First-principles data

formula; case; theory; remark; vertical trap level above E_V of ZnO, charge state +1 → 0 [eV]; reorganization energy in the final charge state, q = +1 → 0 [eV]; vertical trap level above E_V of ZnO, charge state 0 → +1 [eV]; reorganization energy in the final charge state, q = 0 → +1 [eV]; configuration-coordinate difference ΔQ between the +1 and 0 charge states [amu^½ Å]
O vacancy near the a-Al2O3/ZnO(11-20) interface; 0.6 Å into the ZnO from interface 2, at a site bonded to 1 Al + 3 Zn; HSE06; "one site in one model; a metastable level; this method missed its lab check; includes rebonding"; 3.07; 0.78; 1.11; 1.19; 5.4